{"formula": "N replacing O, plus added F, near the interface of an amorphous Al2O3 layer on amorphous InGaZnO4", "case": "6.5 Å deep in a-InGaZnO4, measured from interface 1", "xc": "DFT (r2SCAN)", "remark": "one site in one model; a metastable level in HSE06; the glass itself may hold the carrier; includes a wider rearrangement of the stack; the same calculation in HSE06 missed its lab check", "E_t − E_v (+2/+1), a-InGaZnO4 [eV]": 1.13, "E_t − E_v (+1/0), a-InGaZnO4 [eV]": 1.20}
{"formula": "tetragonal polymorph of Hf0.5Zr0.5O2 (P42/nmc) with tin replacing 6.25% of the host cations", "case": "in-plane cell vectors of the polar phase's (001) plane scaled by -2% biaxial strain, own orientation of lowest energy, one special quasi-random Hf15Zr15Sn2O64 cell", "xc": "DFT (PBEsol)", "remark": "the same calculation in r2SCAN+rVV10 missed its lab check; the tetragonal cell is distorted, and is tetragonal only on average", "orientationally averaged static dielectric constant, clamped cell": 39.6, "mechanically clamped static dielectric constant in the film's thickness direction, with the fourfold axis in that direction": 18.8, "smallest principal static relative permittivity, strain-clamped": 18.7, "middle eigenvalue of the static dielectric tensor at fixed strain": 43.0, "largest principal low-frequency dielectric constant, clamped (fixed strain)": 56.9}
{"formula": "single gas-phase pair of neutral He and Pd atoms", "case": "best candidate found for the electronic ground state", "xc": "scalar-relativistic r2SCAN", "energy of the highest occupied orbital at an internuclear distance of 0.07 Å [eV]": -5.51, "energy of the highest occupied orbital at an internuclear distance of 0.1 Å [eV]": -5.52, "energy of the highest occupied orbital at an internuclear distance of 0.125 Å [eV]": -5.55, "energy of the highest occupied orbital at an internuclear distance of 0.15 Å [eV]": -5.57, "energy of the highest occupied orbital at an internuclear distance of 0.2 Å [eV]": -5.60, "energy of the highest occupied orbital at an internuclear distance of 0.25 Å [eV]": -5.61}
{"formula": "gas-phase reaction Sb(OEt)3 → Sb(OEt)2 + OEt", "xc": "PBE0-D3(BJ)", "length of the Sb-O bond to the dissociating ligand before dissociation [Å]": 1.960, "cumulative Wiberg-Mayer bond order of the leaving ligand to the remaining fragment": 0.72, "reciprocal of the compliance constant of the bond that breaks [N/m]": 300, "sum of Bader atomic charges over the leaving ligand in the reactant [e]": -0.64, "bond snapping energy (electronic, unrelaxed fragments) [kJ mol⁻¹]": 332}
{"formula": "clean Cu(111)", "case": "bis(cyclopentadienyl)cobalt adsorbed on a full inhibitor layer of acetylacetone (enol) (bound by Hacac → C5H7O2* + ½ H2; 2.7 per nm²), less one molecule per cell,, 1.48 nm² surface unit cell, gas-phase pressure of 10 Pa", "xc": "transition-state theory on r2SCAN+rVV10", "remark": "not checked against measurements; with estimated vibrations", "log10 of the equilibrium fractional coverage by the intact molecule at 250 °C, ignoring reactions": -3.1}
{"formula": "orthorhombic NiSi", "sg": "Pnma, No. 62", "case": "substitutional vanadium impurity at the Ni site", "xc": "DFT (r2SCAN)", "remark": "not checked against measurements", "ΔE_f relative to the most stable V site (Ni-rich limit set by E_f = 0 for a native defect) [eV]": 1.01, "ΔE_f relative to the most stable V site (Si-rich limit set by E_f = 0 for a native defect) [eV]": 0.00, "E_f − E_f,min for V sites at mid-range chemical potentials [eV]": 0.00}
{"formula": "dissociation of adsorbed NH2NH into adsorbed NHNH and H on Ni(111)", "xc": "optB88-vdW//rev-vdW-DF2", "remark": "the same calculation in rev-vdW-DF2 missed its lab check", "E_TS − E_IS, with the adsorbed reactant as initial state [eV]": 1.32}
{"formula": "amorphous oxide of Ga and Zn in the atomic ratio 1:1", "case": "O atom (neighbours Ga at 1.84 Å (which has 3 O), Ga at 1.87 Å (4 O), Zn at 1.94 Å (3 O); 2.91 Å from the defect) at an O vacancy (charge +1; the missing O was bonded to 2 Ga and 2 Zn; nearest metals Ga at 1.9 Å, Zn at 1.9 Å, Zn at 2.5 Å, Zn at 3.0 Å and Ga at 3.1 Å)", "xc": "LAK on r2SCAN geometries", "remark": "a learned potential made the glass; this form is never the stable one in HSE06", "s-orbital spin population in the atom's PAW sphere [electrons]": 0.010, "l = 1 projected spin population in the atom's PAW augmentation sphere [electrons]": 0.043}
{"formula": "amorphous-phase InGaZnO4", "case": "O atom (bonded to 2 In, 1 Ga and 1 Zn; 3.11 Å from the defect) at an O vacancy holding one H (charge -1; as H on metal; the missing O was bonded to 1 In and 3 Ga; nearest metals Ga at 2.0 Å, Ga at 2.2 Å, Ga at 2.5 Å, In at 2.5 Å and In at 2.9 Å)", "xc": "HSE06 on r2SCAN geometries", "remark": "such values missed their lab check; a learned potential made the glass; metals trap two of the electrons, and in HSE06 such forms are almost never as stable as charge +1", "oxygen-17 quadrupolar coupling C_Q [MHz]": 3.36}
{"formula": "β-Si3N4(0001) substrate with 6.0 OH sites/nm² and 6.0 NH sites/nm²", "case": "ordered monolayer of the silanetriol C12H28O3Si (O-H* + R-Si(OH)3 → O-Si(OH)2R* + H2O, R = dodecyl), grafting density 4 molecules/nm², 2 per simulation cell", "xc": "rev-vdW-DF2", "remark": "not checked against measurements; the silanes aren't cross-linked", "grafting energy per molecule from the vapour onto the ungrafted surface (favourable when negative) [eV]": -1.17, "ΔE_rxn per unit area (vs uncoated surface + gas, negative if exothermic) [eV/nm²]": -4.7}
{"formula": "Sn in place of Al at the 180° domain wall on (10-10) in wurtzite AlN", "case": "the zigzag inversion boundary IDB*, charge +1, one defect per 93 Å² of wall, wall moving held flat", "xc": "r2SCAN+rVV10", "remark": "not checked against measurements", "barrier to domain-wall motion in the defect-free reference, same wall area [eV]": 3.109}
{"formula": "elementary step cyclo[CH(SiCl)CHCHCHCH]* ⟶ cyclo[CH(Si)CHCHCHCH]* + Cl* on the Ru/Si-terminated (110) facet of RuSi in the CsCl structure", "xc": "harmonic transition-state theory on RPBE//rev-vdW-DF2", "lg(k_fwd/s⁻¹) at 200 °C": 0.7, "lg(k_fwd/s⁻¹) at 300 °C": 2.8, "lg(k_fwd/s⁻¹) at 400 °C": 4.2, "log10 of the reverse rate constant in s⁻¹ at 300 °C, per site at unit coverages": 11.9}